Computed values

Formula; Symmetry; Functional; Remark; Formation energy [eV per atom]
LaLuO3 (lanthanum lutetium oxide); P2_1/m; PBEsol; -; -3.5
ZrTiSi2; Pmn21; r²SCAN; -; -0.9
ordered Si0.875Ge0.125; P-43m; r²SCAN; -; 0.0
VMoH; Cm; SevenNet-0 (machine-learned potential); -; -0.1
ordered Mo0.5W0.5Si2; Cmmm; PBEsol; -; -0.5
BaSrZrTiO6; I-4; r2SCAN+rVV10; doubtful: it includes the strain energy of another functional's geometry; -3.6
SnSi2Ge3; P3m1; LDA; doubtful: it includes the strain energy of another functional's geometry; 0.1
MgB2TiO6; R-3; TPSS; doubtful: it includes the strain energy of another functional's geometry; -2.7
Sr2RuSnO6; I4/m; TPSS; "not the ground state; doubtful: it includes the strain energy of another functional's geometry"; -2.0
ordered Sn0.5Ge0.5SSe; Pm; r2SCAN+rVV10; doubtful: it includes the strain energy of another functional's geometry; -0.3
HfNi4As2; P4_2/mnm; PBEsol; -; -0.6
CdZnSeTe; R3m; PBE; doubtful: it includes the strain energy of another functional's geometry; -0.5
As4S4TeSe; Imm2; PET-OMat-S+D3(BJ) (machine-learned potential); doubtful: it relaxed to a cell whose proportions differ from the given one's by over 8%; 0.0
Be24HfMn; C2/m; PBE; -; -0.1
L12 Ag3Au; Pm-3m; PBEsol; -; 0.0
ordered GeS0.5Se0.5; P2_1/m; rev-vdW-DF2; -; -0.3